First-principles data

solution-phase Si-Si bond oxidation of SiF3-SiH2OH (Si cluster model, oxidizer: H2O2, solvent: water), with 3 extra water molecules treated explicitly, 1 mol L⁻¹ etchant, oxidation via a multistep mechanism | PBE0-D3(BJ)/SMD//B3LYP-D4 (remark: this method missed its lab check) | Gibbs energy of the reactant complex relative to the separated reactants (25 °C) 23.5 kJ/mol | Gibbs energy of the first transition state relative to the separated reactants (Si-O forms, 25 °C) 30.4 kJ/mol | Gibbs energy of the first intermediate relative to the separated reactants (adduct, 25 °C) 26.9 kJ/mol | Gibbs energy of the second intermediate relative to the separated reactants (adduct, 25 °C) 20.9 kJ/mol | Gibbs energy of the third transition state relative to the separated reactants (2 Si-O bonds form, Si-Si breaks, O-O breaks and H transfer, 25 °C) 33.3 kJ/mol | Gibbs energy of the product complex relative to the separated reactants (25 °C) -542.7 kJ/mol
B–O bond cleavage in B(OH)F-OSi(OH)3 (a borosilicate glass cluster model) by HF in aqueous solution, 3 additional explicit H₂O, etchant at 1 mol L⁻¹, associative reaction path | PBE0-D3(BJ)/SMD//B3LYP-D4 (remark: this method missed its lab check) | Gibbs energy of the reactant complex relative to the separated reactants (25 °C) 10.2 kJ/mol | Gibbs energy of the product complex relative to the separated reactants (25 °C) -9.5 kJ/mol